Simulation summary

Task: estimate the r²SCAN + T-matrix and Boltzmann transport result for Al_Si in 4H-silicon carbide (polytype 4H, site Si_h, q = -1, N_def = 1E20 cm^-3, carrier scattering excluded) (remark: this method missed its lab check on dopants that give free carriers; the defect's scattering is probably a little low).
Answer: mean phonon-defect scattering rate τ⁻¹ at a frequency of 2 THz 0.011 ns⁻¹, mean phonon-defect scattering rate τ⁻¹ at a frequency of 3 THz 0.053 ns⁻¹, mean phonon-defect scattering rate τ⁻¹ at a frequency of 4 THz 0.17 ns⁻¹, mean phonon-defect scattering rate τ⁻¹ at a frequency of 6 THz 1.4 ns⁻¹, mean phonon-defect scattering rate τ⁻¹ at a frequency of 8 THz 11 ns⁻¹ and mean phonon-defect scattering rate τ⁻¹ at a frequency of 12 THz 20 ns⁻¹